Computed values

* MoS2 on ZrSe2: r²SCAN+rVV10 with HSE06 band edges (remark: this method failed a lab check: barrier for holes) valence-band offset (ZrSe2 minus MoS2) 0.266 eV
* Fm-3m SrF2 (111)/Cmce LaOS (111), lattice match 2: r²SCAN+rVV10 with HSE06 band edges valence-band offset (SrF2 minus LaOS) -5.88 eV, conduction-band offset (SrF2 minus LaOS) 0.680 eV
* I4/mcm Ni2B (101)/Fm-3m CaO (100): r²SCAN+rVV10 with HSE06 band edges (remark: this method failed a lab check: a barrier's change between two metals on one substrate) Schottky barrier Φn 2.16 eV, Schottky barrier Φp 3.15 eV
* ZnS (zinc(II) sulfide) (Pbam, no. 55): HSE06 computed VBM–CBM gap 3.45 eV [measured: ZnS (zinc blende, F-43m): band gap 3.68 eV (direct, bulk)]
* Ga2Y (P4_2/mmc, no. 131): r²SCAN shear modulus μ 60 GPa, E-modulus 145 GPa
* Pm-3m SrTiO3(110) on R-3m SrCN2(01-12): r²SCAN+rVV10 with HSE06 band edges valence-band offset (SrTiO3 minus SrCN2) -0.526 eV, conduction-band offset (SrTiO3 minus SrCN2) -1.60 eV
* C3Ga3Hf4Lu2 (Cmcm, no. 63): r²SCAN shear modulus μ 89 GPa, E-modulus 216 GPa
* Rh (111) on MoN (0001) (δ-MoN type): r²SCAN+rVV10 work of separation (WoS) 3.61 J m⁻², work of adhesion Wad (at most 2γ_metal) 3.61 J m⁻², equilibrium contact angle 69.3 degrees, interface distance d_int 1.42 Å